Simulation summary

vapor-phase conversion of NiCl2 and In(CH3)3 into Ni(CH3)Cl and In(CH3)2Cl by exchange of ligands / ωB97X-D3(BJ) / R_Ni–Cl (reacting bond in reactant 1) 2.07 angstrom / Mayer bond order in reactant 1 of the Ni–Cl bond involved in the reaction 1.15 / atomic charge of Ni in the first reactant from Hirshfeld population analysis 0.41 e / separation between the In and C atoms of the second reactant's reacting bond 2.15 angstrom / In–C Mayer bond order in the second reactant (reacting bond) 1.03 / Hirshfeld charge at the In center of the second reactant 0.60 e
gas-phase silylation reaction NiCl2 + Si2Cl6 → Ni(SiCl3)Cl + SiCl4 / ωB97X-D3(BJ) / R_Ni–Cl (reacting bond in reactant 1) 2.07 angstrom / Mayer bond order in reactant 1 of the Ni–Cl bond involved in the reaction 1.15 / atomic charge of Ni in the first reactant from Hirshfeld population analysis 0.41 e / reactive silicon–silicon bond length in the second reactant 2.31 angstrom / Mayer bond order of the reacting Si–Si bond in the second reactant 0.90 / Hirshfeld atomic charge of Si at the reaction center in reactant 2 0.24 e